## palladium indium selenide (Pd$_{9}$In$_{7}$Se$_{4}$) (space group R$\bar{3}$m), spin-orbit: if heavy
r2SCAN results
lowest principal value of ρ$_{e}$-ph at 300 K from r2SCAN with any correction for spin-orbit interaction: 91.75 uOhm cm
ρ$_{max}$/ρ$_{min}$ over directions (r2SCAN, SOC-corrected where applicable): 1.51
electrical resistivity due to phonon scattering at 77 K in the Ziman approximation, using r2SCAN with any correction for spin-orbit interaction: 21.18 uOhm cm
(1/ρ)(dρ/dT) of the phonon-limited resistivity at 300 K in r2SCAN with any SOC correction: 0.346 % per K
Drude scattering time τ at 300 K: 9.3 fs
r2SCAN plasma frequency: 2.26 eV

## YB$_{2}$C$_{3}$ (space group Cmmm), spin-orbit: if heavy
r2SCAN results
lowest principal value of ρ$_{e}$-ph at 300 K from r2SCAN with any correction for spin-orbit interaction: 14.45 uOhm cm
ρ$_{max}$/ρ$_{min}$ over directions (r2SCAN, SOC-corrected where applicable): 3.77
electrical resistivity due to phonon scattering at 77 K in the Ziman approximation, using r2SCAN with any correction for spin-orbit interaction: 1.38 uOhm cm
(1/ρ)(dρ/dT) of the phonon-limited resistivity at 300 K in r2SCAN with any SOC correction: 0.491 % per K
Drude momentum relaxation time of electrons at 300 K in r2SCAN, with any spin-orbit coupling correction included: 14.9 fs
plasma energy ħω_p calculated with r2SCAN, including any SOC shift: 4.12 eV

## yttrium selenide (Y$_{3}$Se$_{4}$) (space group Cmmm), spin-orbit: if heavy
r2SCAN results
lowest principal value of ρ$_{e}$-ph at 300 K from r2SCAN with any correction for spin-orbit interaction: 27.93 uOhm cm
ρ$_{max}$/ρ$_{min}$ over directions (r2SCAN, SOC-corrected where applicable): 1.13
Ziman resistivity ρ$_{e}$-ph at T = 77 K: 4.74 uOhm cm
(1/ρ)(dρ/dT) of the phonon-limited resistivity at 300 K in r2SCAN with any SOC correction: 0.358 % per K
Drude momentum relaxation time of electrons at 300 K in r2SCAN, with any spin-orbit coupling correction included: 13.4 fs
plasma energy ħω_p calculated with r2SCAN, including any SOC shift: 3.51 eV

## magnesium zirconium aluminum boride (Mg$_{2}$ZrAlB$_{8}$) (space group P6/mmm), spin-orbit: if heavy
r2SCAN results
lowest principal value of ρ$_{e}$-ph at 300 K from r2SCAN with any correction for spin-orbit interaction: 5.69 uOhm cm
ρ$_{max}$/ρ$_{min}$ over directions (r2SCAN, SOC-corrected where applicable): 4.16
electrical resistivity due to phonon scattering at 77 K in the Ziman approximation, using r2SCAN with any correction for spin-orbit interaction: 0.23 uOhm cm
(1/ρ)(dρ/dT) of the phonon-limited resistivity at 300 K in r2SCAN with any SOC correction: 0.602 % per K
Drude momentum relaxation time of electrons at 300 K in r2SCAN, with any spin-orbit coupling correction included: 27.4 fs
plasma energy ħω_p calculated with r2SCAN, including any SOC shift: 4.84 eV

## CaZn (space group Pm-3m), spin-orbit: if heavy
r2SCAN results
lowest principal value of ρ$_{e}$-ph at 300 K from r2SCAN with any correction for spin-orbit interaction: 14.15 uOhm cm
ρ$_{max}$/ρ$_{min}$ over directions (r2SCAN, SOC-corrected where applicable): 1.00
electrical resistivity due to phonon scattering at 77 K in the Ziman approximation, using r2SCAN with any correction for spin-orbit interaction: 2.90 uOhm cm
(1/ρ)(dρ/dT) of the phonon-limited resistivity at 300 K in r2SCAN with any SOC correction: 0.346 % per K
Drude momentum relaxation time of electrons at 300 K in r2SCAN, with any spin-orbit coupling correction included: 8.6 fs
plasma energy ħω_p calculated with r2SCAN, including any SOC shift: 6.32 eV

## Ca-Cu-Ga compound CaCu$_{2}$Ga (space group Pna2$_{1}$)
r2SCAN results
lowest principal value of ρ$_{e}$-ph at 300 K from r2SCAN with any correction for spin-orbit interaction: 13.95 uOhm cm

## calcium nitride (Ca$_{3}$N) (space group R$\bar{3}$c), spin-orbit: if heavy
r2SCAN results
lowest principal value of ρ$_{e}$-ph at 300 K from r2SCAN with any correction for spin-orbit interaction: 6.73 uOhm cm
ρ$_{max}$/ρ$_{min}$ over directions (r2SCAN, SOC-corrected where applicable): 4.38
Ziman resistivity ρ$_{e}$-ph at T = 77 K: 2.07 uOhm cm
(1/ρ)(dρ/dT) of the phonon-limited resistivity at 300 K in r2SCAN with any SOC correction: 0.378 % per K
Drude momentum relaxation time of electrons at 300 K in r2SCAN, with any spin-orbit coupling correction included: 36.0 fs
plasma energy ħω_p calculated with r2SCAN, including any SOC shift: 3.13 eV

## YNiAl4Si2 (space group R-3m), spin-orbit: if heavy
r2SCAN results
lowest principal value of ρ$_{e}$-ph at 300 K from r2SCAN with any correction for spin-orbit interaction: 13.52 uOhm cm
ρ$_{max}$/ρ$_{min}$ over directions (r2SCAN, SOC-corrected where applicable): 2.24
electrical resistivity due to phonon scattering at 77 K in the Ziman approximation, using r2SCAN with any correction for spin-orbit interaction: 1.41 uOhm cm
(1/ρ)(dρ/dT) of the phonon-limited resistivity at 300 K in r2SCAN with any SOC correction: 0.411 % per K
Drude momentum relaxation time of electrons at 300 K in r2SCAN, with any spin-orbit coupling correction included: 23.3 fs
plasma energy ħω_p calculated with r2SCAN, including any SOC shift: 3.56 eV

## GaV$_{2}$C MAX phase, spin-orbit: if heavy
r2SCAN results
lowest principal value of ρ$_{e}$-ph at 300 K from r2SCAN with any correction for spin-orbit interaction: 17.50 uOhm cm
ρ$_{max}$/ρ$_{min}$ over directions (r2SCAN, SOC-corrected where applicable): 2.46
electrical resistivity due to phonon scattering at 77 K in the Ziman approximation, using r2SCAN with any correction for spin-orbit interaction: 1.72 uOhm cm
(1/ρ)(dρ/dT) of the phonon-limited resistivity at 300 K in r2SCAN with any SOC correction: 0.437 % per K
Drude momentum relaxation time of electrons at 300 K in r2SCAN, with any spin-orbit coupling correction included: 14.0 fs
plasma energy ħω_p calculated with r2SCAN, including any SOC shift: 4.00 eV

## Fe3Co3Al4Si2 (space group Imm2), spin-orbit: if heavy
r2SCAN results
lowest principal value of ρ$_{e}$-ph at 300 K from r2SCAN with any correction for spin-orbit interaction: 2.57 uOhm cm
ρ$_{max}$/ρ$_{min}$ over directions (r2SCAN, SOC-corrected where applicable): 1.04
electrical resistivity due to phonon scattering at 77 K in the Ziman approximation, using r2SCAN with any correction for spin-orbit interaction: 0.15 uOhm cm
(1/ρ)(dρ/dT) of the phonon-limited resistivity at 300 K in r2SCAN with any SOC correction: 0.452 % per K
Drude momentum relaxation time of electrons at 300 K in r2SCAN, with any spin-orbit coupling correction included: 111.3 fs
plasma energy ħω_p calculated with r2SCAN, including any SOC shift: 4.10 eV

## Li$_{5}$B$_{6}$C$_{6}$ (space group P$\bar{3}$1m), spin-orbit: if heavy
r2SCAN results
lowest principal value of ρ$_{e}$-ph at 300 K from r2SCAN with any correction for spin-orbit interaction: 20.27 uOhm cm
ρ$_{max}$/ρ$_{min}$ over directions (r2SCAN, SOC-corrected where applicable): 1.91
electrical resistivity due to phonon scattering at 77 K in the Ziman approximation, using r2SCAN with any correction for spin-orbit interaction: 0.65 uOhm cm
temperature coefficient of the phonon-limited resistivity at 300 K: 0.667 % per K
Drude momentum relaxation time of electrons at 300 K in r2SCAN, with any spin-orbit coupling correction included: 15.0 fs
plasma energy ħω_p calculated with r2SCAN, including any SOC shift: 3.68 eV

## Sc-Co-Al compound ScCoAl$_{2}$ (space group Cmcm), spin-orbit: if heavy
r2SCAN results
lowest principal value of ρ$_{e}$-ph at 300 K from r2SCAN with any correction for spin-orbit interaction: 22.31 uOhm cm
ρ$_{max}$/ρ$_{min}$ over directions (r2SCAN, SOC-corrected where applicable): 1.70
electrical resistivity due to phonon scattering at 77 K in the Ziman approximation, using r2SCAN with any correction for spin-orbit interaction: 3.13 uOhm cm
(1/ρ)(dρ/dT) of the phonon-limited resistivity at 300 K in r2SCAN with any SOC correction: 0.384 % per K
Drude scattering time τ at 300 K: 11.1 fs
r2SCAN plasma frequency: 4.06 eV

## vanadium oxide (V$_{8}$O) (space group P4$_{2}$/mnm)
r2SCAN results
lowest principal value of ρ$_{e}$-ph at 300 K from r2SCAN with any correction for spin-orbit interaction: 24.46 uOhm cm

## In$_{4}$As$_{3}$Se (space group I$\bar{4}$2m)
r2SCAN results
lowest principal value of ρ$_{e}$-ph at 300 K from r2SCAN with any correction for spin-orbit interaction: 33.75 uOhm cm

## scandium molybdenum carbide (ScMoC$_{2}$) (space group P6$_{3}$/mmc), spin-orbit: if heavy
r2SCAN results
lowest principal value of ρ$_{e}$-ph at 300 K from r2SCAN with any correction for spin-orbit interaction: 92.02 uOhm cm
ρ$_{max}$/ρ$_{min}$ over directions (r2SCAN, SOC-corrected where applicable): 2.39
Ziman resistivity ρ$_{e}$-ph at T = 77 K: 14.18 uOhm cm
(1/ρ)(dρ/dT) of the phonon-limited resistivity at 300 K in r2SCAN with any SOC correction: 0.414 % per K
Drude momentum relaxation time of electrons at 300 K in r2SCAN, with any spin-orbit coupling correction included: 2.2 fs
plasma energy ħω_p calculated with r2SCAN, including any SOC shift: 4.41 eV

## Ni3ZnAl2 (space group P-3m1), spin-orbit: if heavy
r2SCAN results
lowest principal value of ρ$_{e}$-ph at 300 K from r2SCAN with any correction for spin-orbit interaction: 6.21 uOhm cm
ρ$_{max}$/ρ$_{min}$ over directions (r2SCAN, SOC-corrected where applicable): 1.04
Ziman resistivity ρ$_{e}$-ph at T = 77 K: 0.97 uOhm cm
(1/ρ)(dρ/dT) of the phonon-limited resistivity at 300 K in r2SCAN with any SOC correction: 0.366 % per K
Drude momentum relaxation time of electrons at 300 K in r2SCAN, with any spin-orbit coupling correction included: 15.3 fs
plasma energy ħω_p calculated with r2SCAN, including any SOC shift: 7.12 eV